Computed values

Formula & Symmetry & Theory & Lowest optical phonon at the zone centre (negative if imaginary) [cm⁻¹] \\
\hline
tetragonal RuPt & P4/mmm, tetragonal & r²SCAN & 157.1 \\
rhombohedral Ir2Pt3Ni2 & R3m, rhombohedral & MACE-MPA-0 (machine-learned potential) & 41.12 \\